Task: estimate the revPBE result for AuScZn2 (Fm-3m) (cell parameters taken from AuAgZn2).
Answer: lowest q = 0 optical phonon frequency ν_opt (minus sign if imaginary) 143.3 cm^-1

Q: What does SevenNet-l3i5+D3(BJ) (machine-learned potential) give for Cd2SSe (R3m) (biaxially strained by -2% in the (0001) plane)?
A: The lowest q = 0 optical phonon frequency ν_opt (minus sign if imaginary) is 27.87 cm^-1.

Task: estimate the PET-OMat-S (machine-learned potential) result for TiNbMo2 (Imm2).
Answer: lowest q = 0 optical phonon frequency ν_opt (minus sign if imaginary) 161.9 cm^-1

Q: What does PBEsol give for ThOs2B2 (Fddd) ((010) in-plane biaxial strain of +1.5%, no out-of-plane cell relaxation)?
A: The lowest q = 0 optical phonon frequency ν_opt (minus sign if imaginary) is 58.44 cm^-1.

Task: estimate the PBE result for K2AlBZrO6 (R3m).
Answer: lowest q = 0 optical phonon frequency ν_opt (minus sign if imaginary) -50.79 cm^-1, mean high-frequency relative permittivity 3.202, static refractive index n(0) averaged over directions 1.790 and birefringence Δn (ne − no) -0.139

Q: What does PET-OMAD-S (machine-learned potential) give for CuPt-ordered InGaAs2?
A: The lowest q = 0 optical phonon frequency ν_opt (minus sign if imaginary) is 43.60 cm^-1.

Task: estimate the LDA result for Sc2Se2Te (R-3m).
Answer: lowest q = 0 optical phonon frequency ν_opt (minus sign if imaginary) 68.28 cm^-1

Q: What does CHGNet 0.3.0 (machine-learned potential) give for GeSiO4 (Cmmm)?
A: The lowest q = 0 optical phonon frequency ν_opt (minus sign if imaginary) is 158.1 cm^-1.

Task: estimate the MACE-MPA-0 (machine-learned potential) result for YSc4N5 (C2/m).
Answer: lowest q = 0 optical phonon frequency ν_opt (minus sign if imaginary) 166.9 cm^-1

Task: estimate the MACE-MPA-0 (machine-learned potential) result for HfSc3N4 (Pm-3m) (under uniaxial strain of +3% in the [001] direction, other dimensions fixed).
Answer: lowest q = 0 optical phonon frequency ν_opt (minus sign if imaginary) 121.5 cm^-1

Q: What does GFN1-xTB (tight binding) give for GaB5N4P2 (Amm2)?
A: The lowest q = 0 optical phonon frequency ν_opt (minus sign if imaginary) is -310.4 cm^-1.

Task: estimate the LDA result for AlBNAs (P-6m2).
Answer: lowest q = 0 optical phonon frequency ν_opt (minus sign if imaginary) -69.82 cm^-1

Q: What does SevenNet-0 (machine-learned potential) give for ZrV2 (Fd-3m) (cell parameters taken from ZrFe2)?
A: The lowest q = 0 optical phonon frequency ν_opt (minus sign if imaginary) is 96.91 cm^-1.

Task: estimate the GFN1-xTB (tight binding) result for WMoS2Se2 (P3m1) (biaxially strained by +4.5% in the (0001) plane).
Answer: lowest q = 0 optical phonon frequency ν_opt (minus sign if imaginary) 17.48 cm^-1

Q: What does PBEsol give for TiMoN2 (P63/mmc) (pressure: 8 GPa)?
A: The lowest q = 0 optical phonon frequency ν_opt (minus sign if imaginary) is 138.6 cm^-1.

Q: What does PET-MAD-S 1.6 (machine-learned potential) give for NbZrTi2Si4 (Pmmm)?
A: The lowest q = 0 optical phonon frequency ν_opt (minus sign if imaginary) is -112.8 cm^-1.

Q: What does PBE give for a free-standing 2D crystal of BiInSe3 (under an in-plane biaxial strain of -0.8%)?
A: The lowest q = 0 optical phonon frequency ν_opt (minus sign if imaginary) is 26.91 cm^-1.

Q: What does PET-OMat-S (machine-learned potential) give for FeCoS2 (R-3m)?
A: The lowest q = 0 optical phonon frequency ν_opt (minus sign if imaginary) is 72.30 cm^-1.

Task: estimate the PBE result for Ca3PbF8 (P4/mmm).
Answer: lowest q = 0 optical phonon frequency ν_opt (minus sign if imaginary) 58.80 cm^-1, mean high-frequency relative permittivity 2.548, static refractive index n(0) averaged over directions 1.596 and birefringence Δn (ne − no) -0.019

Q: What does CHGNet 0.3.0 (machine-learned potential) give for SnSi3Ge4 (Amm2) (biaxially strained by -1% in the (001) plane)?
A: The lowest q = 0 optical phonon frequency ν_opt (minus sign if imaginary) is 27.25 cm^-1.

Q: What does PBE give for KZn2 (Fd-3m)?
A: The lowest q = 0 optical phonon frequency ν_opt (minus sign if imaginary) is 21.68 cm^-1.

Task: estimate the rigid-ion Morse (force field) result for MgZnO2 (Pmc21).
Answer: lowest q = 0 optical phonon frequency ν_opt (minus sign if imaginary) 96.31 cm^-1

Q: What does PBE give for NaMgSb (P4/nmm)?
A: The lowest q = 0 optical phonon frequency ν_opt (minus sign if imaginary) is 75.76 cm^-1.

Q: What does r2SCAN give for Ni3SO6 (R3) (remark: not the ground state)?
A: The lowest q = 0 optical phonon frequency ν_opt (minus sign if imaginary) is 165.1 cm^-1.